Computed values

r²SCAN+D3(BJ)+SOC run on K2Cu4Nb2TeSe7 [P1], middle pair (remark: doubtful: it includes the strain energy of another functional's geometry) finished: defect pairing energy (negative when pairing is favourable) = -0.038 eV
rev-vdW-DF2 run on Al2B3As3Sb2 [Imm2], (010) surface, 3.7 Å film (remark: doubtful: the cells may differ in a second way, such as a distortion that only some of them made, so their differences needn't come from the stated change) finished: D(E) averaged from about 0.2 eV below to about 0.2 eV above EF = 0.365 states/eV per atom
DFT (r2SCAN) run on copper titanium indium selenide CuTi4InSe8 [I-4m2], point defect Vac_Se⁰ (next to 1 Cu and 3 Ti), 28-atom cell finished: average displacement of first-nearest-neighbor atoms away from the defect site = -0.611 angstrom, largest displacement magnitude among host-lattice atoms = 1.827 angstrom
PET-OMat-S+D3(BJ) (machine-learned potential) run on magnesium mercury zinc telluride MgHgZn2Te4 [P3m1], (11-20) facet, 4.4 Å film finished: surface energy per unit area = 0.33 J/m2
hybrid DFT (HSE06) run on intermetallic ScFe4Ga [F-43m], point defect Co_Fe, 1 in 16 (remark: doubtful: it includes the strain energy of another functional's geometry) finished: substitutional energy = -0.46 eV
PET-OMAD-S+D3(BJ) (machine-learned potential) run on magnesium hafnium titanium nitride Mg3HfTi2N6 [C2/m] finished: bulk modulus K = 212 GPa
MGGAC run on chromium titanium zirconium nitride CrTi2ZrN4 [I4/mmm], point defect Vac_Zr⁰, 32-atom cell finished: D(E) averaged from about 0.4 eV below to about 0.4 eV above EF = 0.374 states/eV per atom, DOS spin polarization near EF = 8.64 %, maximum spin magnetic moment on a single atom = 2.702 μB
SOGGA run on NaMoF6 [Fm-3m], (001) surface, 4.2 Å film (remark: doubtful: it includes the strain energy of another functional's geometry) finished: surface energy per unit area = 0.08 J/m2
BEEF-vdW run on intermetallic Fe2Pt2Ni3 (100) [C2/m], 12.2 Å film (remark: doubtful: it includes the strain energy of another functional's geometry) finished: surface energy per unit area = 2.16 J/m2
MACE-MPA-0 (machine-learned potential) run on hafnium tantalum silicide HfTaSi [I4/mmm], (001) facet, 14.5 Å film finished: surface energy per unit area = 1.78 J/m2
DFT-PBEsol run on hafnium titanium nickel silicide HfTi3Ni3Si5 [Pm], point defect Vac_Si⁰ (next to 2 Hf, 6 Si and 4 Ti), 24-atom cell finished: D(E) averaged from about 0.4 eV below to about 0.4 eV above EF = 0.726 states/eV per atom
DFT (r2SCAN) run on Sc2Te3 (scandium sesquitelluride) [P-1], point defect Vac_Sc⁰ (site 1 of 2), 30-atom cell finished: average displacement of first-nearest-neighbor atoms away from the defect site = -0.163 angstrom, largest displacement magnitude among host-lattice atoms = 0.809 angstrom